Calculated properties

## β-Ta2N (0001)/orthorhombic RuAs2 (010) Schottky contact
r²SCAN+rVV10 with HSE06 band edges results
remark: this method failed a lab check: a barrier's change between two metals on one substrate
Schottky barrier height for electrons: -0.0545 eV
Schottky barrier height for holes: 1.05 eV

## InxAl1−xN (x = 0.125)/AlxGa1−xN (x = 0.875) heterojunction, pseudomorphic on AlN(0001)
HSE06 + SOC results
conduction band discontinuity ΔE_c (positive if higher in the second layer): 0.609 eV
computed band gap of the first layer: 4.46 eV
computed band gap of the second layer: 5.33 eV

## NbZrTe4 [C2/m, monoclinic]
r²SCAN+rVV10 results
remark: the magnetic order is undecided
site magnetic moment (max.): 0.10 μB
μ_0M: 0.01 T
modulus of the electron spin polarization P(E_F): 13 %
E(lowest non-FM order) − E(FM): 0.0 meV per magnetic atom

## 2D heterostructure SrFI/WSe2
HSE06 with r²SCAN's spin-orbit shift results
computed band gap of the bottom layer: 1.72 eV
computed band gap of the top layer: 5.42 eV

## GaP (gallium monophosphide)
r²SCAN+rVV10 results
G: 58 GPa
Young's modulus (Y): 143 GPa
expt.: shear modulus = 56.5 GPa, Young's modulus = 140 GPa

## L10 NbIr (100) on top of cubic ZrMo2 (100)
r²SCAN+rVV10 results
W_sep: 5.39 J m⁻²
d_min (film–substrate): 2.52 Å
Φ(film) − Φ(substrate): 0.696 eV

## P63/mmc WSe2(0001) on R-3c AlF3(10-11)
r²SCAN+rVV10 with HSE06 band edges results
valence band discontinuity ΔE_v (positive if higher in the film): 8.75 eV
conduction band discontinuity ΔE_c (positive if higher in the film): -0.581 eV

## fcc Au (100)/anti-bixbyite Mg3P2 (110) Schottky contact, lattice match 2
r²SCAN+rVV10 with HSE06 band edges results
remark: this method failed a lab check: a barrier's change between two metals on one substrate
Schottky barrier height for electrons: 0.968 eV
Schottky barrier height for holes: 1.26 eV

## GaSe (0001) [P63/mmc] deposited on rhombohedral Al2O3 (0001)
r²SCAN+rVV10 with HSE06 band edges results
valence band discontinuity ΔE_v (positive if higher in the film): 1.81 eV
conduction band discontinuity ΔE_c (positive if higher in the film): -4.60 eV

## monoclinic Pb2O3 (100) deposited on trigonal BaMg2Sb2 (10-11)
r²SCAN+rVV10 with HSE06 band edges results
valence band discontinuity ΔE_v (positive if higher in the film): -1.88 eV
conduction band discontinuity ΔE_c (positive if higher in the film): -1.06 eV

## orthorhombic IrGe (001) on top of oP10-CrB4 (101)
r²SCAN+rVV10 results
W_sep: 2.58 J m⁻²
d_min (film–substrate): 2.14 Å
Φ(film) − Φ(substrate): -0.597 eV

## monoclinic Nb2Se (001) on top of bcc W (110)
r²SCAN+rVV10 results
W_sep: 2.66 J m⁻²
d_min (film–substrate): 2.56 Å
Φ(film) − Φ(substrate): -1.37 eV